formula; case; functional; result
solid Mo(C11H19N2)2(NtBu)2 (C11H19N2 has SMILES CC(C)(C)c1cc(C(C)(C)C)[n-]n1); 4 formula units per primitive cell of the P21/c molecular crystal; rev-vdW-DF2; "mean Mo–N bond distance 2.047 Å; minimum intermolecular H–H distance 2.19 Å; closest intermolecular C···H contact 2.79 Å; minimum intermolecular C–C distance 3.52 Å"
solid Mo(iPr-amd)(C5Me5)(NtBu); molecular P212121 phase with a 4-formula-unit primitive cell; rev-vdW-DF2; "mean Mo–N bond distance 2.025 Å; mean Mo–C bond distance 2.365 Å; minimum intermolecular C–C distance 3.24 Å; minimum intermolecular H–H distance 2.12 Å; closest intermolecular C···H contact 2.74 Å"